With r2SCAN+U, we obtain for Mg30CoMnO32 (P4/mmm) a ΔE_f of -2.95 eV/atom.